Computed values

## gas-phase reaction Rh(thd)(C2H4)2 + H2 → RhH(C2H4)2 + Hthd, thd: 2,2,6,6-tetramethyl-3,5-heptanedionato
PBE0-D3(BJ) results
remark: not checked against measurements
ΔrH(298 K): 116.2 kJ mol⁻¹
ΔrS(298 K, 1 bar): 94 J/(mol K)